DFT results

crystal, symmetry, system, method, remark, result
In4C6Te5, P-3m1, (0001) facet, r2SCAN+rVV10, -, surface energy σ 0.13 J m⁻²
HfTa6TeO20, P-4m2, -, hybrid DFT (HSE06), -, atomic volume 13.7 Å^3/atom
PbLa4Ti4O15, P-3c1, -, DFT (PBEsol), -, ρ 6.85 g/cm3
Ru4Si3, I4/mmm, -, DFT (r2SCAN), -, calculated band gap 0.00 eV
HfPo7O16, C2/c, -, DFT (r2SCAN), -, rigidity modulus 47 GPa; modulus of elasticity in tension 106 GPa
Tl4RaSe7, Cmm2, no spin, r2SCAN+rVV10, -, atomic volume 30.5 Å^3/atom
Cs2Hg2ZnSnSb4, Pmn21, -, hybrid DFT (HSE06), -, atomic volume 33.9 Å^3/atom
Cd2ZnO3, Imm2, -, r2SCAN+rVV10, -, atomic volume 14.4 Å^3/atom
ZrSn2O6, Cmmm, -, DFT (PBEsol), -, total magnetic moment per atom 0.00 μ_B/atom
TlTaO3, Fd-3m, -, DFT (r2SCAN), -, enthalpy of formation -2.48 eV/atom
Ni2B, Fm-3m, "(331) facet, no spin", DFT (r2SCAN), -, surface energy σ 2.28 J m⁻²
CsPrMgS3, Cmcm, -, hybrid DFT (HSE06), 4f levels left out, calculated band gap 3.62 eV
Y3ZrO6, R-3, -, DFT (r2SCAN), -, atomic volume 14.5 Å^3/atom
Pd3P4S2, P21/c, -, r2SCAN+rVV10, -, total magnetic moment per atom 0.00 μ_B/atom
FeSbAs, Pmn21, -, DFT (r2SCAN), -, ρ 7.58 g/cm3; density of states at the Fermi level 0.26 per eV per atom
Ba2HfZrO6, Fm-3m, -, DFT (r2SCAN), -, electronic contribution to the dielectric constant 4.41; wavenumber of the lowest optical phonon at the Γ point 43 cm^-1; frequency of the highest optical mode at the Γ point (LO–TO splitting included) 808 cm^-1; mean infrared-active phonon frequency 139 cm^-1; smallest principal static dielectric constant 44.6